{"compound": "Sn(NMe2)4 adsorbed on hydroxylated monoclinic ZrO2(-111), with 4.5 bridging OH per nm²", "system": "coverage 0.75 per nm², intact", "method": "r2SCAN+rVV10", "remark": "a bond of the surface opens", "shortest N(adsorbate)-Zr(surface) bond length [Å]": 2.48, "shortest Sn(adsorbate)-O(surface) bond length [Å]": 2.27, "largest change in Sn-N bond length on adsorption [Å]": 0.128, "largest change in C-N bond length on adsorption [Å]": 0.035, "largest change in C-H bond length on adsorption [Å]": -0.010}